| Compound | Symmetry | Case | Theory | Calculated E_g^dir [eV] |
|---|---|---|---|---|
| monoclinic C₂H₈FN₄O₄P | Cc | uniaxial [001] strain of -0.5% | DD-RSH-CAM | 9.663 |